{"formula": "O3OsTl", "sg": "R-3, rhombohedral", "xc": "HSE12s+SOC", "computed E_gap [eV]": 0.17}